With HSE06 on r²SCAN geometries, we obtain for Mn on Si's site at the perfect screw dislocation in Si in Fd-3m (Burgers vector 1/2⟨110⟩, line along ⟨110⟩, core structure: glide set, reconstructed with a double period, one defect per 15.4 Å of line) (remark: not checked against measurements) a lowest-formation-energy charge state in the dislocation core, EF at midgap of 0.00 e, a stable q (bulk site, EF − EV = Eg/2) of 0.00 e, a +1/0 charge-state transition energy in the bulk crystal, away from the dislocation, referenced to the bulk valence band edge of 0.26 eV, a 0/-1 charge-state transition energy in the bulk crystal, away from the dislocation, referenced to the bulk valence band edge of 0.61 eV and a -1/-2 charge-state transition energy in the bulk crystal, away from the dislocation, referenced to the bulk valence band edge of 1.00 eV.
With r2SCAN, we obtain for amorphous Y2Si2O7 with one added Rh atom (Fermi level at mid-gap) (remark: not checked against measurements; a learned potential made the glass) a q of the most stable charge state of 1 e.
With r2SCAN, we obtain for amorphous SrTiO3 with one added La atom (Fermi level at mid-gap) (remark: not checked against measurements; a learned potential made the glass) a q of the most stable charge state of 3 e.
With DD-PBE0 on r²SCAN geometries, we obtain for an extra Mn atom in organosilicate glass (SiCOH) with two methyl groups to three Si (Fermi level at mid-gap) (remark: not checked against measurements; the glass is a bond-switching model; a higher charge may be more stable; no lower charge was tried) a q of the most stable charge state of 2 e.
Calculations on fluorine interstitial at the P-core 90-degree Shockley partial in InP (indium monophosphide) in F-43m, #216 (Burgers vector 1/6⟨112⟩, line along ⟨110⟩, glide plane (111), core structure: glide set, with the double-period reconstruction, one defect per 16.7 Å of line) with HSE06 on r²SCAN geometries (remark: not checked against measurements) yield a lowest-formation-energy charge state in the dislocation core, EF at midgap of -1 e, a stable q (bulk site, EF − EV = Eg/2) of -1 e and a +1/-1 charge-state transition energy in the bulk crystal, away from the dislocation, referenced to the bulk valence band edge of 0.38 eV.
With DD-PBE0 on r²SCAN geometries, we obtain for an additional magnesium atom in an a-C:H matrix with 36 atomic percent hydrogen (Fermi level at mid-gap) (remark: not checked against measurements; the glass is a bond-switching model; no lower charge was tried) a q of the most stable charge state of 0.00 e.
Calculations on gallium on the arsenic sublattice at the As-core Lomer dislocation in GaAs (gallium monoarsenide) in F-43m, #216 (Burgers vector 1/2⟨110⟩, line along ⟨110⟩, glide plane (001), core structure: 5/7 ring, one defect per 16.0 Å of line) with HSE06 on r²SCAN geometries (remark: not checked against measurements; the crystal between the cell's cores is strongly sheared) yield an equilibrium charge state q at the dislocation core for EF = E_VBM + 47% of Eg of -2 e, a lowest-formation-energy charge state in the bulk crystal, EF − EV = 47% of Eg of -1 e, a +1/0 charge-state transition energy in the bulk crystal, away from the dislocation, referenced to the bulk valence band edge of 0.13 eV, a 0/-1 charge-state transition energy in the bulk crystal, away from the dislocation, referenced to the bulk valence band edge of 0.33 eV and a -1/-2 charge-state transition energy in the bulk crystal, away from the dislocation, referenced to the bulk valence band edge of 0.73 eV.
Calculations on amorphous ZnSnO3 with one added Ru atom (Fermi level at mid-gap) with PBEsol on r²SCAN geometries (remark: not checked against measurements; a learned potential made the glass; the cell was lower at charge +3, which isn't counted; charge or spin leaves the guest in some cells; an electronic state is unsure) yield a q of the most stable charge state of 4 e.
With PBEsol on r²SCAN geometries, we obtain for an extra Rh atom in organosilicate glass (SiCOH) with CH2 as a quarter of its bridges (Fermi level at mid-gap) (remark: not checked against measurements; the glass is a bond-switching model) a q of the most stable charge state of 0.00 e.
With r2SCAN, we obtain for an isolated In atom dissolved in a-SiOₓ of composition x = 1.75 (Fermi level at mid-gap) (remark: not checked against measurements; the glass is a bond-switching model) a q of the most stable charge state of 1 e.
With DD-PBE0 on r²SCAN geometries, we obtain for an extra Co atom in amorphous SiO2 of low density (Fermi level at mid-gap) (remark: not checked against measurements; the glass is a bond-switching model; a higher charge may be more stable) a q of the most stable charge state of 1 e.
Calculations on an extra W atom in hydrogenated amorphous silicon, with 10% H (Fermi level at mid-gap) with r2SCAN (remark: not checked against measurements; a learned potential made the glass; no lower charge was tried) yield a q of the most stable charge state of 0.00 e.